Calculated properties

O6RbSbW (100) [Ima2]
functional: r2SCAN
ionization potential: 6.0 eV

HfO7Sr2Ta3 [I4mm]
functional: r2SCAN, intrinsic part, bands filled at 300 K
spin Hall conductivity in r2SCAN with the spin along its own flow: 45 ħ/e S/cm
spin Hall conductivity in r2SCAN: 33 ħ/e S/cm

CsO12Ti2V3 [R-3c]
functional: r2SCAN+U
volume: 15 Å³ per atom

As4Ga5S5SbZn5 [Pmm2]
functional: r2SCAN
shear modulus: 39 GPa
Young's modulus: 99 GPa

MgN2Ta (10-17) [R-3m]
functional: r2SCAN
surface energy: 1.5 J/m²

AgAuSiTe4Zn (110) [I-4]
functional: r2SCAN
surface energy: 0.3 J/m²

F6NNbO2 [Cmmm]
functional: BSE on r2SCAN
linear dichroism of the O K edge: 11.50 Mb
depth of the O K edge's first peak under the conduction band by the Bethe-Salpeter equation: 7.9 eV

MgN6Zr4 [C2/c]
functional: r2SCAN
formation energy: -1.7 eV per atom